First-principles data

2H-molybdenum disulfide, interstitial H (H<sub>i</sub>), 2H polytype, at the measured lattice, charge +1, atom: Mo with 6 S at 2.37 to 2.42 Å, 3.4 Å from the defect; HSE06 ΔSCF on r²SCAN geometries (remark: such values missed their lab check, which had only other elements); Mo 3d binding energy shift with respect to the pristine bulk 0.45 eV